α-cristobalite SiO2(101) surface with 4.9 single silanol groups per nm², C atom (in C10H10O3Sc; bonded to H, O and 2 C; one of 2 alike) of the adsorbed product of the step O-Sc(C5H5)2* + O3 → O-Sc(C5H5)(C5H5O3)* (earlier: ScCp3 binds at O-H and loses Cp as CpH), adsorbed at a surface density of 0.61 × 10¹⁴ per cm² by r²SCAN+rVV10 (remark: the product may have lower forms) -> C–H bond length 1.09 angstrom, C–O bond length 1.45 angstrom, minimum bond distance r_min(C–C) 1.52 angstrom, longest C–C bond length 1.55 angstrom, z coordinate relative to the highest non-hydrogen atom of the slab without adsorbate 1.2 angstrom